compound & system & functional & remark & result \\
\hline
interstitial H near the interface of amorphous HfO2 on amorphous SiO2 & 1.8 Å into the amorphous HfO2 from interface 1, bonded to 1 O at charge +1, bonded to 2 Hf at charge -1 & DFT-HSE06 & one site in one model; a metastable level; the H stays a proton, with its electrons on the stack's own atoms; not converged with the cell's size; this method missed its lab check & trap energy E_T − E_V for the 0/-1 transition, with respect to the a-HfO2 valence band 2.93 eV; trap depth below the conduction band of amorphous HfO2, 0/-1 transition 2.63 eV; trap energy E_T − E_V for the 0/-1 transition, with respect to the a-SiO2 valence band 3.73 eV; trap depth below the conduction band of amorphous SiO2, 0/-1 transition 3.74 eV \\
H interstitial near the amorphous HfO2/amorphous Al2O3 interface & 1.9 Å from interface 1 in a-Al2O3, bonded to 1 O for q = +1 and to 2 Al for q = -1 & DFT-r2SCAN & one site in one model; a metastable level in HSE06; the H stays a proton, with its electrons on the stack's own atoms; not converged with the cell's size; the same calculation in HSE06 missed its lab check & trap energy E_T − E_V for the 0/-1 transition, with respect to the a-HfO2 valence band 1.70 eV \\
zinc substituting for hafnium near the interface of amorphous HfO2 on amorphous InGaZn4O7 & z = 1.0 Å into a-HfO2 (z = 0 at interface 1), bonding neighbors: 5 O & DFT-HSE06 & one site in one model; a metastable level; involves a charge at which the stack's own anions bond to each other; this method missed its lab check & trap energy E_T − E_V for the +1/0 transition, with respect to the a-HfO2 valence band 0.93 eV; trap depth below the conduction band of amorphous HfO2, +1/0 transition 4.62 eV \\